With HSE06, we obtain for KAg2SnF8 [P2/m] a magnitude of the largest Ag magnetic moment within atomic spheres of 0.29 μ_B and a magnitude of the largest F magnetic moment within atomic spheres of 0.18 μ_B. With HSE06, we obtain for SrSbO2Te [Cmcm] a magnitude of the largest Te magnetic moment within atomic spheres of 0.48 μ_B.